| crystal | case | functional | valence band maximum below the vacuum level [eV] |
|---|---|---|---|
| NiO2 | F dopant on an O site in a sheet, 1 in 24 | DFT-PBEsol | 7.1 |